We ran DFT-r2SCAN on BaNiS2O8 (space group R-3, No. 148) and found that its net moment is 0.17 μB per atom. We ran HSEsol on Ta2Pt (space group I4/mcm, No. 140) and found that its computed band gap is 0.00 eV. When La2LuSn2 (space group Immm, No. 71) is calculated with r2SCAN+D3(BJ)-ATM, the energy of formation is -0.79 eV per atom. When C6F4I2 (space group P2_1/c, No. 14) (+1% biaxial strain in the (001) plane) is calculated with r2SCAN+rVV10+SOC, the hole mass (harmonic mean over directions) is 1.869 m_e. When Ba2SbBr (space group R-3m) is calculated with PBEsol+D3(BJ) (remark: without LO-TO splitting), the top optical phonon is 116 cm⁻¹. We ran DFT-HSE06 on NiAs-type magnesium telluride (+4.5% biaxial strain in the (0001) plane) and found that its lattice constant a is 4.385 Å, its lattice constant c is 6.664 Å, its density is 4.547 g/cm³, its mean distance to the nearest neighbour is 3.030 Å, its shortest distance from Te to its first shell of neighbours is 3.030 Å and its longest distance from Te to its first shell of neighbours is 3.030 Å. Experiment gives unstrained MgTe (wurtzite, P63mc) a density of 3.85 g/cm³. When RbSrCl3 (space group R-3, No. 148) is calculated with DFT-PBEsol, the energy of formation is -2.31 eV per atom. When CeCoSi (space group P4/nmm) (-0.75% uniaxial strain along [001]) is calculated with r2SCAN+rVV10, the net moment is 0.43 μB per atom.